Crystal  Space group  System  Theory  Remark  Result
Ti-Ag-Au compound Ti2AgAu  P2/m, No. 10  4/4 superlattice  hybrid DFT (HSE06)  -  magnetic moment per atom 0.72 μB/atom
Ga4PN2Sb  I-4  -  MACE-MPA-0 (machine-learned potential)  -  heat of formation -0.12 eV atom⁻¹
TaSeS  R3m  1 + 1 superlattice  DFT (LDA)  -  density of electronic states g(E) within roughly 0.4 eV on either side of the Fermi level 0.646 states/eV per atom
SnHgSe2  -  sheet, two layers, parallel, Se over a hollow  r2SCAN+D3(BJ)  doubtful  conduction band minimum below the vacuum level 4.22 eV